First-principles data

[RPA@r²SCAN] MgLaInSiO6 (I-4): formation energy = -2.82 eV per atom
[DFT-r2SCAN] Mg14GaSn (#38), neutral H interstitial (H_i), 32-atom cell, from the pure elements: formation energy = 0.34 eV